When P on C's site at the intrinsic stacking fault on (111) in SiC (space group F-43m) (charge +1, relative to its site in the bulk on the polar fault's lower-energy side) is calculated with HSE06 on r²SCAN geometries (VASP) (remark: not checked against measurements; uncertain by about 0.01 eV from the potential step across the fault), the segregation energy E_seg (negative if favourable) in locally hexagonal stacking, 0.3 Å from the fault centre on the anion-face side is 0.160 eV, the E_site at d = 2.2 Å from the fault center (cation-face side, hexagonal layer) is 0.007 eV and the site energy ΔE in a cubic stacking environment, 4.7 Å from the centre of the planar defect towards the cation-terminated face is -0.041 eV.
When He_i at the (111) ESF in cubic Si (space group Fd-3m) (charge state 0, relative to its most stable bulk site) is calculated with PBEsol on rescaled r²SCAN geometries (VASP) (remark: not checked against measurements), the site energy at 0.4 Å from the fault center with 4 Si neighbors is 0.022 eV and the site energy at 3.1 Å from the fault center with 6 Si neighbors is -0.298 eV.
When V substituting for Ge at an extrinsic stacking fault (ESF) on (111) in cubic Ge (space group Fd-3m) (net charge +1, measured from its energy on the bulk site) is calculated with PBEsol on rescaled r²SCAN geometries (VASP) (remark: not checked against measurements; the charge may not stay on the guest), the site energy ΔE in a cubic (ABC) stacking environment, 1.2 Å from the central plane of the planar defect is -0.009 eV, the site energy at 2.0 Å from the fault center (hexagonal stacking) is 0.028 eV and the site energy ΔE in a cubic (ABC) stacking environment, 5.3 Å from the central plane of the planar defect is -0.030 eV.
We ran HSE06 on r²SCAN geometries (VASP) on Cd substituting for Ga at an extrinsic stacking fault (ESF) on (111) in cubic GaAs (gallium arsenide) (space group F-43m) (q = -1, with respect to the same defect in the bulk on the polar fault's low-energy side) (remark: not checked against measurements; uncertain by about 0.005 eV from the potential step across the fault) and found that its segregation energy E_seg (negative if favorable) in locally cubic stacking, 1.2 Å from the fault center on the anion-face side is 0.001 eV, its E_site at d = 2.0 Å from the fault center (cation-face side, hexagonal layer) is -0.020 eV and its segregation energy E_seg (negative if favourable) in locally hexagonal stacking, 4.5 Å from the fault centre on the anion-face side is -0.024 eV.